First-principles data

Compound, Space group, observed, Theory, Result
δ-tantalum oxide nitride, -, TaON (P21/c): band gap 2.5 eV, HSE, calculated band gap 2.6 eV
CsCdP, "P4/nmm, #129", -, r²SCAN+rVV10, total magnetic moment per atom 0.0 μB per atom
Ir3Pd3Pt4H2, "R-3m, #166", -, "r²SCAN, from the optical spectrum", free-carrier plasma energy 6.48 eV
niobium tetratelluride, "P4/mcc, #124", -, r²SCAN+rVV10, smallest principal plasma frequency ħω_p 1.93 eV; planar-surface αs 56 %; redness minus yellowness (a* − b*) 1